{"compound": "Rb3YNp2Se6", "space_group": "C2/m", "method": "r2SCAN+rVV10 shifted to the HSE06 gap", "refractive index at 589 nm (nearly perpendicular to the ab plane)": 2.31, "refractive index at 589 nm (at 5° from a)": 2.70, "refractive index at 589 nm (along b)": 3.05}
{"compound": "9R-BaRuO3", "space_group": "R-3m", "method": "r2SCAN shifted to the HSE06 gap", "refractive index at 589 nm (across c)": 2.08, "refractive index at 589 nm (along c)": 3.70}
{"compound": "Rb3FeS3", "space_group": "Cmce", "method": "r2SCAN+rVV10 shifted to the HSE06 gap", "refractive index at 589 nm (along a)": 2.19, "refractive index at 589 nm (along b)": 2.04, "refractive index at 589 nm (along c)": 2.09}
{"compound": "Rb2SrCd2O4", "space_group": "C2/m", "method": "r2SCAN shifted to the HSE06 gap", "refractive index at 589 nm (at 20° from a)": 1.85, "refractive index at 589 nm (along b)": 1.87, "refractive index at 589 nm (at 59° from c)": 2.06}